Compound & System & Method & Remark & Result \\
\hline
amorphous InGaZnO4 (a-InGaZnO4) & In atom (bonded to 5 O; 3.89 Å from the defect) at an O vacancy holding one H (charge -1; as H on metal; the missing O was bonded to 1 In, 1 Ga and 1 Zn; nearest metals In at 1.6 Å, Ga at 1.7 Å, Zn at 2.5 Å, Zn at 2.7 Å and Ga at 3.7 Å) & HSE06 on r2SCAN geometries & such values missed their lab check, which had only other elements; a learned potential made the glass; metals trap two of the electrons, and in HSE06 such forms are almost never as stable as charge +1 & ¹¹⁵In quadrupolar coupling constant C_Q -171 MHz \\
densified amorphous SiO2 & one H2O molecule, at one cell's bottleneck, in a ring of 10 Si and 10 O atoms, centred 1.53 Å from the nearest atom of the undisturbed glass, closest contact H to O 1.48 Å & PBE0-D3(BJ) on r2SCAN+rVV10 geometries & not checked against measurements; the glass is a bond-switching model; a lower path may be missing & Ea for permeation (highest transition state on the easiest route through the glass vs. the free gas) 0.90 eV; migration barrier from the lowest-energy site to the highest saddle point on the most favorable path through the glass 1.44 eV \\